compound  system  theory  remark  result
gaseous TiCl3(NCO)  name: trichloro(isocyanato)titanium  ωB97M-V//ωB97X-D3(BJ)  not checked against measurements; unsure, as CCSD(T) disagrees  negative-ion vertical detachment energy 3.65 eV
gaseous Co2(CO)8  name: dicobalt octacarbonyl  PBE0-D3(BJ)//ωB97X-D3(BJ)  not checked against measurements  negative-ion vertical detachment energy 2.81 eV
gaseous MnCp(CO)2(N2)  name: dicarbonyl(cyclopentadienyl)(dinitrogen)manganese  B2GP-PLYP-D3(BJ)//ωB97X-D3(BJ)  not checked against measurements; spin-contaminated; an electronic state is unsure  VDE (anion optimizes to a loose complex of fragments) 1.64 eV
gaseous Fe(CO)3(PF3)  name: tricarbonyl(trifluorophosphine)iron  r2SCAN-D4//ωB97X-D3(BJ)  not checked against measurements  negative-ion vertical detachment energy 3.37 eV
gaseous Fe(CO)3(NCMe)  name: (acetonitrile)tricarbonyliron  B2GP-PLYP-D3(BJ)//ωB97X-D3(BJ)  not checked against measurements; the double hybrid and the other functionals disagree; spin-contaminated; this method's vertical and adiabatic electronic energies are in an impossible order, so at least one is poor  vertical detachment energy of the rearranged anion 0.74 eV
gaseous GaMe3(OMe2)  name: (dimethyl ether)trimethylgallium  CCSD(T)//ωB97X-D3(BJ)  not checked against measurements; the ion is at best metastable  VDE (anion optimizes to a loose complex of fragments) 0.77 eV
gaseous Sn(OH)(iPr-amd)  name: (N,N'-diisopropylacetamidinato)(hydroxo)tin  r2SCAN-D4//ωB97X-D3(BJ)  not checked against measurements; the ion is at best metastable  negative-ion vertical detachment energy 0.97 eV
gaseous VCpF  name: (cyclopentadienyl)fluorovanadium  CCSD(T)//ωB97X-D3(BJ)  not checked against measurements; a ground state's spin is unsure; the ion is at best metastable  negative-ion vertical detachment energy 0.36 eV